Sc2IrAu (P4/mmm)
functional: r2SCAN
E_f: -0.98 eV/atom

CsNaNbCl6 (P-31c)
functional: r²SCAN+rVV10
E_f: -1.89 eV/atom

SrHgSnS4 (Ama2)
functional: r²SCAN+rVV10
E_f: -1.01 eV/atom

La2PdAg3 (Pmm2)
functional: r2SCAN
E_f: -0.43 eV/atom